{"compound": "Al2LaPtGa", "space_group": "I4mm", "method": "PET-MAD-S 1.6 (machine-learned potential)", "bulk modulus B0 [GPa]": 79}